Simulation summary

Cl (P21/c), at 1.5 GPa
functional: G0W0+BSE
binding energy of the lowest direct exciton: 1.531 eV
refractive index at 589 nm with excitons: 2.109

Zr<sub>2</sub>CN (Pmma)
functional: DFT-PBEsol
electron-phonon coupling constant λ: 0.719
electrons' mean free path at 300 K: 4.501 nm

V<sub>8</sub>Pd (I4/mmm), at 4.5 GPa
functional: DFT (r2SCAN)
remark: without LO-TO splitting
highest zone-center phonon: 342 cm⁻¹

ordered Sc<sub>0.2</sub>Al<sub>0.4</sub>Ga<sub>0.4</sub>N (R3m)
functional: hybrid DFT (HSE06)
volume: 11.6 Å³ per atom

AgInI4 (I-4), at 3 GPa
functional: hybrid DFT (HSE06)
computed smallest direct gap: 2.643 eV

ZnZrRuRh (F-43m)
functional: DFT (r2SCAN)
electron-phonon coupling constant λ: 0.369
electrons' mean free path at 300 K: 6.646 nm

Hf2RuNi (P4/mmm), on the lattice of Hf2RuRh
functional: DFT-PBEsol
resistivity times mean free path, ρλ (in the basal plane): 12.01 10⁻¹⁶ Ω m²
resistivity times mean free path, ρλ (along c): 7.650 10⁻¹⁶ Ω m²

Ce<sub>2</sub>N<sub>2</sub>Se (P-3m1)
functional: hybrid DFT (HSE06)
remark: without LO-TO splitting
highest zone-center phonon: 503 cm⁻¹